| compound | symmetry | system | functional | remark | result |
|---|---|---|---|---|---|
| Al$_3$As$_2$In$_4$P$_5$ | R3m | - | r²SCAN | - | enthalpy of formation -0.5 eV/atom |
| chalcopyrite BCuSe$_2$ | - | uniaxially strained by -3% along [001] | HSE06 | - | calculated min. direct gap 2.214 eV; E$_{strained}$ − E$_{unstrained}$ 3.906 meV atom⁻¹; applied uniaxial stress (σ > 0 for tension) -2.321 GPa |
| Ba$_2$LaO$_6$Ru | P$\bar{1}$ | - | PBEsol+DMFT | not the ground state | largest screened d-shell local moment in the paramagnetic phase 2.384 μ_B; instantaneous d-shell moment (maximum over sites) 2.698 μ_B |
| Ni$_4$PtZr | F$\bar{4}$3m | P = 5 GPa | HSE06 | - | lowest zone-center optical phonon frequency (negative if imaginary) 132.7 1/cm |